Simulation summary

1. GaInS2Se (Cmc21), 2D slab, 1 layer: rVV10 electron affinity 5.0 eV
2. Li2TlAsS4 (I-42m), (100) surface, 13.2 Å film: HSE electron affinity 3.9 eV
3. Au2RbAsS4 (I222), (001)-oriented surface, 8.6 Å film: HSE electron affinity 3.4 eV
4. Zn2SrP2 (I4/mmm), (100)-oriented surface, 11.7 Å film: HISS electron affinity 3.3 eV
5. MgCN2 (magnesium carbodiimide) (R-3m), (11-20)-oriented surface, 4.9 Å film: DFT-LDA electron affinity 2.1 eV
6. ordered Hf0.6Zr0.4SSe (Cm), 2D slab, 1 layer: r2SCAN+D3(BJ) electron affinity 5.1 eV
7. MgF2 (magnesium difluoride), (110)-oriented slab, about 10 Å thick, with H for the outermost F: HISS electron affinity 1.6 eV
8. PbCdO3 (R-3), (0001)-oriented surface, 10.0 Å film: DFT-LDA electron affinity 6.0 eV
9. InScS2 (P63/mmc), (11-20)-oriented surface, 3.7 Å film: HSEsol electron affinity 3.1 eV
10. BaZn2Sb2 (P-3m1), (10-11) surface, 10.5 Å film: HSE electron affinity 3.1 eV
11. In2HgCu2S5 (Cm), (010)-oriented surface, 5.9 Å film: GGA-PBEsol electron affinity 4.7 eV
12. PbSn5Se6 (C2/m), (010) surface, 19.0 Å film: HSE electron affinity 4.3 eV
13. Cs2NaTiF6 (Fm-3m), (110) surface, 9.3 Å film: HISS (remark: doubtful: this k-mesh is coarse for a metal) electron affinity 1.3 eV
14. SnCs2BrI3 (Immm), (100)-oriented surface, 8.6 Å film: HISS electron affinity 3.1 eV
15. Cu2SrSe2 (P-3m1), (10-11)-oriented surface, 9.5 Å film: WC electron affinity 3.0 eV
16. ZnLaPS (R-3m), (11-20)-oriented surface, 8.6 Å film: HISS electron affinity 2.4 eV